formation of Ru(SiH2ClO)ClF4 from RuOF4 and SiH2Cl2 via gas-phase addition
functional: ωB97M-V//ωB97X-D3(BJ)
remark: not checked against measurements; spin-contaminated; part of the path wasn't followed, so the barrier may be higher
activation enthalpy at 298 K (from separated reactants, singlet path): 149.2 kJ/mol

Rh(Me-amd)(CO)2 + CH3SH → Rh(CH3S)(CO)2 + HMe-amd (gas phase), HMe-amd: N,N'-dimethylacetamidine, Me-amd: N,N'-dimethylacetamidinate
functional: PW6B95-D3(BJ)//ωB97X-D3(BJ)
remark: the same calculation in ωB97M-V missed its lab check on activation energies; the saddle lies below the separated products
activation enthalpy at 298 K (from separated reactants, singlet path): 18.7 kJ/mol